First-principles data

CdZn2SSe2 (Cm), (010) surface, 8.1 Å film by DFT-PBEsol → calculated Eg (direct) 1.702 eV
intermetallic PdNi (No. 166), (11-20) facet, 9.3 Å thick layer by DFT-PBEsol → density of states within about 0.2 eV of the Fermi energy 1.620 states/eV per atom, spin polarization near the Fermi level -82.18 %, largest local spin magnetic moment μ_spin 0.882 Bohr magnetons
lithium silver antimonide Li2AgSb (No. 63), point defect Te_Sb, site fraction 1/8 by DFT-PBE (remark: doubtful) → M_tot per cell 0.183 Bohr magnetons, largest local spin magnetic moment μ_spin 0.005 Bohr magnetons
Zr3Ta2C5 (R-3m) by DFT-PBEsol → density of states within about 0.2 eV of the Fermi energy 0.293 states/eV per atom
Au2In3Sb (R3m), Cd substituting for In (site 1 of 3), 1 in 12 by SevenNet-l3i5 (machine-learned potential) → substitutional energy 0.0 eV
YMgBiSb (P4/nmm), neutral Sb vacancy, 32-atom cell by DFT-PBE → average outward movement of the atoms coordinating the defect site -0.094 Å, maximum host-atom displacement 0.286 Å
copper oxide CuO (No. 131), (101) facet, 10.1 Å thick layer by PBE+D3(BJ) → density of states within about 0.2 eV of the Fermi energy 0.566 states/eV per atom
epsilon-MoO3, 2D sheet, 1L nanosheet by DFT-PBEsol → electron affinity 6.8 eV; vs measured: MoO3 (Pnma): electron affinity 6.4 eV
hafnium tungsten nitride HfWN (No. 157), point defect P_N (site 2 of 2), site fraction 1/9 by DFT-r2SCAN → density of states within about 0.4 eV of the Fermi energy 0.324 states/eV per atom
Ta2WNb2MoC3N3 (No. 8) by DFT-r2SCAN → heat of formation -0.7 eV per atom
strontium copper oxide Sr2CuO4 (No. 139), (001) facet, 18.1 Å thick layer by DFT-PBE → E_vac − EF 3.4 eV
yttrium titanium cadmium silicide Y3Ti5CdSi6 (No. 157) by PET-OMat-S (machine-learned potential) → V/N 21 Å³/atom
BaCaZrTiO6 (No. 216) by LDA+U (remark: doubtful) → harmonic average of the effective mass of holes over crystal directions 1.170 m₀
gray antimony (Sb), (0001) facet, 7.3 Å thick layer by PET-OMat-S (machine-learned potential) → surface energy per unit area 0.2 J/m2
intermetallic Ba2Bi3 (No. 71), (010) facet, 3.9 Å thick layer by revPBE+D3(BJ) (remark: doubtful: it includes the strain energy of another functional's geometry) → surface energy per unit area 0.7 J/m2
intermetallic BaAl4 (No. 139), point defect V_Al^0 (5-fold site), 45-site supercell by DFT-PBEsol → density of states within about 0.4 eV of the Fermi energy 0.320 states/eV per atom
Ge3Si3N8 (No. 174), point defect V_Ge^0, 28-site supercell by DFT-PBEsol (remark: doubtful) → largest local spin magnetic moment μ_spin 0.603 Bohr magnetons
barium copper ruthenium arsenide BaCuRuAs2 (No. 119) by RPBE → density of states within about 0.4 eV of the Fermi energy 0.752 states/eV per atom
GeSiO4 (No. 113), (001) facet, 11.1 Å thick layer by DFT-PBEsol → calculated Eg (direct) 0.930 eV
cobalt nickel silicide CoNi3Si8 (No. 65) by DFT-PBE → density of states within about 0.4 eV of the Fermi energy 0.196 states/eV per atom
zinc-blende ZnS (F-43m), (110) surface, 9.6 Å film by PET-OMAD-S+D3(BJ) (machine-learned potential) → surface energy per unit area 0.8 J/m2
tantalum tungsten titanium nitride TaWTiN3 (No. 143), point defect Ti_Ta^0, 36-site supercell, all Δμ = 0 relative to the elemental phases by PET-MAD-S 1.6 (machine-learned potential) → ΔEf -1.0 eV
wurtzite AlAs, (11-20) facet, 8.0 Å thick layer by WC (remark: doubtful: it includes the strain energy of another functional's geometry) → surface energy per unit area 0.8 J/m2
niobium tungsten carbide Nb3WC4 (No. 221) by DFT-PBEsol (remark: doubtful) → density of states within about 0.4 eV of the Fermi energy 0.380 states/eV per atom, E_mix (ref. NbC and WC, both Fm-3m) -3.594 meV atom⁻¹
intermetallic PtAuSn8 (No. 21) by DFT-r2SCAN → V/N 25 Å³/atom
chromium iron arsenide CrFeAs (No. 129) by DFT-PBEsol (remark: doubtful) → heat of formation -0.1 eV per atom
WMo2S3Se3 (No. 8) by PET-OMAD-S+D3(BJ) (machine-learned potential) → bulk modulus K 73 GPa
TiSi3C4 (No. 156), (11-20) facet, 7.8 Å thick layer by DFT-PBE → calculated Eg (direct) 0.820 eV
cesium silver fluoride CsAgF3 (No. 140) by DFT-r2SCAN → density of states within about 0.4 eV of the Fermi energy 0.253 states/eV per atom
In2TeS (No. 31) by SevenNet-0 (machine-learned potential) → bulk modulus K 29 GPa
stannite-type Cu2ZnGeS4, point defect V_Zn^0, 32-site supercell by DFT-PBEsol → average outward movement of the atoms coordinating the defect site -0.142 Å, maximum host-atom displacement 0.147 Å
Cd3F2Cl4 (I4/mmm) by DFT-PBEsol → V/N 27 Å³/atom